DFT results

[r²SCAN+rVV10] SnO2 in the amorphous state, reaction Sn-O + NH3 → Sn-NH2 + H-O of one molecule with one Sn-O bond, at one 2.12 Å bond picked as typical, with the attacked Sn bonded to 6 O, and the leaving O to 4 Sn at angles of 95°, 100° and 117° to the bond, with the molecule beside it, before it reacts (remark: a learned potential made the glass; other bonds change too): distance from the attacked Sn to the leaving O = 2.06 Å, distance from the attacked Sn to the molecule's N = 3.12 Å, distance from the molecule's N to the transferred H = 1.05 Å, distance from the leaving O to the transferred H = 2.57 Å